First-principles data

Formula; Space group; System; Method; Lowest optical phonon frequency at Γ (imaginary shown as negative) [cm^-1]
Ge2SnSeTe2; Immm; -; PET-OMat-S (machine-learned potential); -90.66
orthorhombic TlKS; Pnma, no. 62; -; PET-OMat-S+D3(BJ) (machine-learned potential); 24.68
rhombohedral CoRhAl6; R3m, no. 160; -; SevenNet-0 (machine-learned potential); 45.45
monoclinic Sc6PSb5; C2/m, no. 12; -; PET-MAD-S 1.6 (machine-learned potential); 71.70
rhombohedral LaLuP2; R-3m, no. 166; -; MACE-MPA-0 (machine-learned potential); 97.42
FeCo2Rh; Pnma; -; DFT-PBEsol; 73.60
tetragonal NaAlSi; P4/nmm, no. 129; -2% biaxial strain in the (001) plane; DFT-PBEsol; 110.5
rhombohedral Na4HgP2; R-3m, no. 166; -0.75% uniaxial strain along [0001]; DFT-PBEsol; 40.16
trigonal Ca3Al3Sn2SbO14; P321, no. 150; -; MACE-MPA-0 (machine-learned potential); -52.34
tetragonal Ti2Ta2N3; I4/mmm, no. 139; -; PET-OMat-S (machine-learned potential); 125.1
orthorhombic Zr2C3; Cmcm, no. 63; -; PET-MAD-S 1.6 (machine-learned potential); -453.9
triclinic C6H6Ga2F2O4; P-1, no. 2; -; rVV10; 66.69
rhombohedral ordered Mg0.2Zn0.8S0.2Se0.8; R3m, no. 160; -; MACE-MPA-0 (machine-learned potential); 34.58
monoclinic BaCuBiS3; P2_1/m, no. 11; -; MACE-MPA-0 (machine-learned potential); 41.56
hexagonal V4C2InSn; P-6m2, no. 187; -; MACE-MPA-0 (machine-learned potential); 52.83
tetragonal MgRhCo2C; P4/mmm, no. 123; -; SevenNet-0 (machine-learned potential); 102.8